First-principles data

According to r2SCAN+D3(BJ), a (001) slab of Ir6TiMg5 (Immm) (19.5 Å film) has a density of states within about 0.2 eV of the Fermi level of 0.419 states/eV per atom.
At the PBEsol level, a (10-10) film of CaBi (about 13 Å thick, with Mg for the outermost Ca) shows a density of states within about 0.2 eV of the Fermi level of 0.535 states/eV per atom.
At the r2SCAN level, a (001) film of Tm (about 8 Å thick) (remark: doubtful: the cell isn't fully relaxed) shows a density of states within about 0.2 eV of the Fermi level of 4.509 states/eV per atom, a spin polarisation near the Fermi level of -61.78 % and a largest spin moment on one atom of 1.784 μB.
At the r2SCAN+rVV10 level, a (010) slab of CrV11 (Cmmm) (18.8 Å film) shows a density of states within about 0.2 eV of the Fermi level of 1.517 states/eV per atom.
At the rVV10 level, a sheet of NbCr2Se6 (C2/m) (2 layers) shows a density of states within about 0.2 eV of the Fermi level of 0.431 states/eV per atom, a spin polarisation near the Fermi level of 59.37 % and a largest spin moment on one atom of 2.567 μB.
According to HISS, a (110) thin film of NiRh5 (about 8 Å thick ({100} on the underlying cubic axes), with Pd for the outermost Ni) has a density of states within about 0.2 eV of the Fermi level of 1.056 states/eV per atom.
According to r2SCAN, a (0001) slab of NiPt3Co2 (P-3m1) (6.4 Å film) (remark: doubtful) has a density of states within about 0.2 eV of the Fermi level of 0.872 states/eV per atom and a spin polarisation near the Fermi level of -66.56 %.
According to optB86b-vdW, a (100) slab of Ru5Nb (Cmmm) (3.8 Å film) has a density of states within about 0.2 eV of the Fermi level of 1.628 states/eV per atom.
According to rev-vdW-DF2, RuCo2Ag (P3m1) has a density of states within about 0.2 eV of the Fermi level of 0.978 states/eV per atom, a mean Fermi velocity of 3.094 10⁵ m/s, a spin polarisation near the Fermi level of -5.18 % and a largest spin moment on one atom of 1.679 μB.
According to HSE06, a (001) slab of AlGa2Au3 (Pmmn) (10.5 Å film) has a density of states within about 0.2 eV of the Fermi level of 0.225 states/eV per atom.
According to LDA, AuAgIn (I4mm) has a density of states within about 0.2 eV of the Fermi level of 0.305 states/eV per atom and a mean Fermi velocity of 11.36 10⁵ m/s.
According to MS-PBEl, a (101) slab of Ti3Sb (I4/mcm) (11.6 Å film) has a density of states within about 0.2 eV of the Fermi level of 0.987 states/eV per atom.
At the r2SCAN level, a (100) film of YTe2 (about 11 Å thick, with Se for the outermost Te) (remark: doubtful) shows a density of states within about 0.2 eV of the Fermi level of 0.375 states/eV per atom.
According to HSE06, a (100) slab of AlCu5Co (I4mm) (5.2 Å film) (remark: doubtful: the cells may differ in a second way, such as a distortion that only some of them made, so their differences needn't come from the stated change) has a density of states within about 0.2 eV of the Fermi level of 0.268 states/eV per atom, a spin polarisation near the Fermi level of -0.28 % and a largest spin moment on one atom of 2.252 μB.
At the LDA level, a (001) slab of Al4Cu2Co (C2/m) (8.0 Å film) shows a density of states within about 0.2 eV of the Fermi level of 0.520 states/eV per atom.
At the r2SCAN+SOC level, a (101) slab of PtTa (P4/mmm) (9.2 Å film) shows a density of states within about 0.2 eV of the Fermi level of 0.739 states/eV per atom.
At the TASK level, a (111) slab of In8ZnAg3 (Pm-3m) (7.5 Å film) (remark: doubtful) shows a density of states within about 0.2 eV of the Fermi level of 0.339 states/eV per atom.
At the r2SCAN level, a (101) slab of tungsten digermanide (I4/mmm) (12.3 Å film) shows a density of states within about 0.2 eV of the Fermi level of 0.383 states/eV per atom.
At the PBEsol+SOC level, a (11-20) slab of AlPtCaSr (R3m) (12.9 Å film) shows a density of states within about 0.2 eV of the Fermi level of 0.780 states/eV per atom.
At the PBEsol level, a (110) slab of MgSrBa2 (P4mm) (9.0 Å film) shows a density of states within about 0.2 eV of the Fermi level of 1.479 states/eV per atom.
At the HSE06 level, the (100) surface of PtNi4Cu4 (I4/mmm) (15.2 Å film) shows a density of states within about 0.2 eV of the Fermi level of 0.205 states/eV per atom, a spin polarisation near the Fermi level of 3.35 % and a largest spin moment on one atom of 1.011 μB.
According to PBEsol, a (111) slab of tantalum dihydride (Fm-3m) (20.8 Å film) has a density of states within about 0.2 eV of the Fermi level of 0.334 states/eV per atom.
According to PBEsol, a (10-10) slab of Mo2Nb (P-3m1) (3.9 Å film) (remark: doubtful) has a density of states within about 0.2 eV of the Fermi level of 1.030 states/eV per atom.
According to BLYP, PdIr5 (P-3m1) has a density of states within about 0.2 eV of the Fermi level of 1.032 states/eV per atom.